Simulation summary

AgLi3H8N4 (I-4), on the lattice of NaLi3H8N4 by HSE06@PBE → theoretical smallest direct gap 3.379 eV